DFT results

At the MACE-MPA-0 (machine-learned potential) level, RhBa3SbO7 (I4mm) shows a Hill shear modulus of 45.68 GPa, a Hill-averaged Young's modulus of 118.4 GPa, an elastic tensor component C11 of 174.9 GPa, an elastic tensor component C12 of 67.68 GPa, an elastic tensor component C13 of 69.61 GPa and an elastic tensor component C33 of 121.1 GPa.
According to vdW-DF-cx, Pt3CoGeSi3 (Pm) (biaxially strained by +1% in the (010) plane) has a volume per atom of 14.7 A^3/atom.
At the DFT-PBEsol level, Nb3TaO8 (P2/m) shows a volume per atom of 11.7 A^3/atom.
According to DFT-PBE, a freestanding sheet of MoWO6 (biaxial in-plane strain ε = -1.5%) has a theoretical min. direct gap of 2.155 eV.
According to rSCAN, 4H-Ge (P63/mmc) (-4.5% biaxial strain in the (0001) plane) (remark: doubtful: the gap is so narrow that the bands may be crossed or inverted) has a theoretical min. direct gap of 0.334 eV.
According to DFT-PBE, La3AlB (Pm-3m) (on the lattice of La3AlC) has a bulk modulus K of 54 GPa.
Experiment gives HgS (F-43m) a formation enthalpy of -53.9 kJ/mol (β (metacinnabar, zincblende), 298 K). According to DFT-PBEsol, β-HgS has a formation enthalpy of -0.18 eV/atom.
Experimentally, unstrained Cu2O (Pn-3m) has a band gap of 2.17 eV (300 K, direct). According to DFT (r2SCAN), Cu2O (Pn-3m) (biaxially strained by +3% in the (111) plane) has a theoretical min. direct gap of 0.633 eV.
When InP (Fm-3m) is measured, the bulk modulus is 130 GPa (NaCl, high-pressure phase, extrapolated to zero pressure, ADXD). At the DFT-PBE level, rock-salt InP (Fm-3m) shows a bulk modulus K of 74 GPa.
According to MACE-MPA-0 (machine-learned potential), NbAlCa2O6 (P4/mmm) (remark: without LO-TO splitting) has a highest Γ-point phonon frequency of 750 cm⁻¹.
According to DFT-PBEsol, Cu2CaP2 (I4/mmm) has an electronic DOS in a window of about ±0.2 eV centered on the Fermi energy of 0.320 states/eV per atom, a direction-averaged Drude plasma frequency of 3.349 eV, a free-carrier plasma energy in the ab plane of 3.239 eV, a c-axis unscreened plasma energy of 3.559 eV, an orientationally averaged ρλ figure of merit of 21.89 10⁻¹⁶ Ω m² and a ρλ figure of merit for basal-plane transport of 25.35 10⁻¹⁶ Ω m².
According to optB88-vdW, SnSiO4 (C2221) (remark: doubtful: it relaxed to a cell whose proportions differ from the given one's by over 8%) has an electron band mass of 0.47 m₀.